{"compound": "trigonal W3VS4Te4", "space_group": "P3m1", "method": "HSE06+D3(BJ)", "remark": "doubtful", "density of electronic states g(E) within roughly 0.4 eV on either side of the Fermi level [states/eV per atom]": 0.075}
{"compound": "MoN", "space_group": "P63/mmc", "system": "Ag substituting for Mo (site 2 of 2), 1 in 16", "method": "PBEsol", "density of electronic states g(E) within roughly 0.4 eV on either side of the Fermi level [states/eV per atom]": 0.428}
{"compound": "ZrTiSn2S8", "space_group": "P2/m", "system": "As substituting for S (next to 2 Sn and 1 Zr), 1 in 16", "method": "rVV10", "density of electronic states g(E) within roughly 0.4 eV on either side of the Fermi level [states/eV per atom]": 0.323}
{"compound": "tetragonal WCo2Ni", "space_group": "I4/mmm", "method": "rev-vdW-DF2", "density of electronic states g(E) within roughly 0.4 eV on either side of the Fermi level [states/eV per atom]": 1.168}
{"compound": "tetragonal BaCo2N2", "space_group": "I4/mcm", "system": "B_N, 1 in every 12 substituted", "method": "PBEsol", "density of electronic states g(E) within roughly 0.4 eV on either side of the Fermi level [states/eV per atom]": 0.380}
{"compound": "In3N2P", "space_group": "Cmc21", "method": "PBEsol", "density of electronic states g(E) within roughly 0.4 eV on either side of the Fermi level [states/eV per atom]": 0.062}
{"compound": "monoclinic Ta2WTe6", "space_group": "C2/m", "method": "SG4", "density of electronic states g(E) within roughly 0.4 eV on either side of the Fermi level [states/eV per atom]": 0.348}
{"compound": "orthorhombic Mg3La4", "space_group": "Cmmm", "system": "Al_Mg, 1 in every 12 substituted", "method": "PBEsol", "density of electronic states g(E) within roughly 0.4 eV on either side of the Fermi level [states/eV per atom]": 1.334}